Computed values

We ran PBEsol on the band of the O-H stretch of OH bonded to Si (one mode per cell) at the reacting site before the step O-SiMe3* + AlMe3 → O-AlMe2* + SiMe4 (earlier: SiMe3(NMe2) binds at O-H and loses NMe2 as HNMe2) on low-cristobalite SiO2(101) (single-silanol coverage: 4.9 nm⁻²) (in-plane cell area of 1.6 nm²) and found that its mean length of the stretching bonds is 0.975 Å.

When the band of the O-H stretch of hydrogen-bonded OH bonded to Si (the higher in wavenumber of 2 such; 2 modes per cell) at the reacting site after the step O-H* + Hf(NMe2)4 → O-Hf(NMe2)3* + HNMe2 on OH/NH-terminated β-Si3N4(0001) (6.0 OH nm⁻², 6.0 NH nm⁻²) (in-plane cell area of 1.5 nm²) is calculated with PBEsol (remark: the product may have lower forms), the mean length of the stretching bonds is 1.001 Å.

We ran PBEsol on the band of the antisymmetric Mo-O stretch of OH bonded to three Mo (one mode per cell) at the reacting site after the step H2O → OH* + H* (H2O dissociates at a bond to H) on adsorbate-free Mo(110) (in-plane cell area of 1.1 nm²) (remark: the product may have lower forms) and found that its mean length of the stretching bonds is 2.181 Å.

We ran PBEsol on the band of the O-H stretch of OH bonded to Si (2 modes per cell) at the reacting site before the step O-H* + Hf(NMe2)4 → O-Hf(NMe2)3* + HNMe2 on Si0.5Ge0.5(100) with every dimer's Si capped by OH and its Ge by H, the OH groups on alternate sides of the row (in-plane cell area of 1.2 nm²) (remark: one random arrangement of the alloy) and found that its mean length of the stretching bonds is 0.973 Å.

We ran PBEsol on the band of the symmetric Si-C stretch of CH3 bonded to Si (one mode per cell) at the reacting site after the step N-H* + SiMe3(NMe2) → N-SiMe3* + HNMe2 on (NH2 + H)/Si(100)-(2×1) with one pair on every dimer and all pairs oriented alike along the row (in-plane cell area of 1.2 nm²) (remark: the product may have lower forms) and found that its mean length of the stretching bonds is 1.877 Å.

When the band of the Mo-O stretch of O bonded to Mo (the lower in wavenumber of 2 such; one mode per cell) at the reacting site after the step O-H* + MoOCl4 → O-MoOCl3* + HCl on OH-covered monoclinic HfO2(-111) (2.3 terminal OH nm⁻², 2.3 bridging OH nm⁻²) (in-plane cell area of 1.3 nm²) is calculated with r2SCAN+rVV10 (remark: other bonds also changed, which the equation doesn't show; the product may have lower forms), the mean length of the stretching bonds is 1.710 Å, the Cartesian force constant between the bond's two atoms (along the bond) is 41.4 eV/Å² and the share of the named motion in the band is 80 %.

When the band of the Mo-Cl stretch of Cl bonded to Mo (mixed with the skeletal bend at Mo bonded to Cl, two O and S; one mode per cell) at the reacting site after the step S-H* + MoO2Cl2 → S-MoO2Cl* + HCl on (SH + H)/Ge(100)-(2×1) with one pair on every dimer and all pairs oriented alike along the row (in-plane cell area of 1.3 nm²) is calculated with r2SCAN+rVV10 (remark: the product may have lower forms), the mean length of the stretching bonds is 2.277 Å and the Cartesian force constant between the bond's two atoms (along the bond) is 14.3 eV/Å².

We ran rev-vdW-DF2 on the band of the symmetric Al-O stretch of OH bonded to two Al (one mode per cell) on a-Al2O3 surface at a coverage of 7.2 OH/nm² (in-plane cell area of 1.1 nm²) (remark: one small patch, and a learned potential made the glass) and found that its mean length of the stretching bonds is 1.852 Å.